First-principles data

Compound & Case & Method & Remark & log10 of the reaction rate per free site (s⁻¹) from the gas at 1 Torr and 25 °C & log10 of the reaction rate per free site (s⁻¹) from the gas at 1 Torr and 250 °C & log10 of the reaction rate per free site (s⁻¹) from the gas at 1 Torr and 600 °C & log10 k (k in s⁻¹) at 25 °C, starting from the adsorbed state \\
\hline
(111) surface of silicon with one H atop every top-layer Si atom & etch step (*Si)3SiH + HBr(g) → (*Si)3SiBr + H2(g) (HBr replacing H), periodic surface cell, 1.15 nm² in area & transition-state theory on ωB97M-V//r²SCAN+rVV10 with a CCSD(T) cluster correction & r2SCAN+rVV10 missed its lab check on barriers & -20.0 & -10.1 & -4.7 & -12.5 \\